DFT results

Q: What does GGA-PBEsol give for Mg4AgAu3Sb4 (P-43m)?
A: The density of states within about 0.4 eV of the Fermi level is 0.161 states/eV per atom, the shear modulus (Hill average) is 24.60 GPa, the Young's modulus (Hill average) is 66.61 GPa, the highest zone-centre vibration of the computed cell is 219.9 cm⁻¹, the energy of mixing from MgAgSb and MgAuSb in the F-43m structure is 1.161 meV/atom and the Poisson's ratio (Hill average) is 0.354.